Simulation summary

(100) Ir2NbSb surface [Fm-3m, #225], terminated at a different atomic plane by r2SCAN+rVV10 (remark: perhaps lowered by a distortion) -> surface energy per unit area 1.45 J m-2